First-principles data

hexagonal AuSn(10-10)/monoclinic MgMoO4(110) junction
functional: r2SCAN+rVV10
remark: this method failed a lab check: work of separation
work of interfacial separation: 0.30 J m⁻²

orthorhombic SrSnO3(001)/orthorhombic P(010) junction
functional: r2SCAN+rVV10
work of interfacial separation: 0.72 J m⁻²
shortest distance across the interface: 1.52 Å
interface dipole potential step ΔV: 0.63 eV

orthorhombic Co2Si(001)/trigonal HfS2(0001) junction
functional: r2SCAN+rVV10
remark: this method failed a lab check: work of separation
work of interfacial separation: 0.88 J m⁻²

orthorhombic PdS2(001)/cubic BaO(100) junction
functional: r2SCAN+rVV10
work of interfacial separation: 0.49 J m⁻²
shortest distance across the interface: 3.31 Å
interface dipole potential step ΔV: 1.32 eV